Computed values

formula  symmetry  functional  reflectivity for light of wavelength 450 nm [%]  reflectivity for light of wavelength 550 nm [%]  reflectivity for light of wavelength 633 nm [%]  reflectivity for light of wavelength 650 nm [%]
SrSc2S3  P-3m1  DFT-r2SCAN  5  36  65  67
VFeNiAl  F-43m  DFT-r2SCAN  63  58  55  55
CaIn2Sb  P4/mmm  r²SCAN+rVV10  67  72  75  74
Hf2Zr  I4/mmm  DFT-r2SCAN  48  49  58  60